Crystal  Symmetry  Functional  Energy relative to the P3121 phase [meV/atom]
quartz (silicon dioxide)  P3_221, #154  MACE-MPA-0+D3(BJ) (machine-learned potential)  0.00
t-selenium  -  PBE+D4  0.00
fluorite titania  -  rigid-ion Morse (force field)  544.6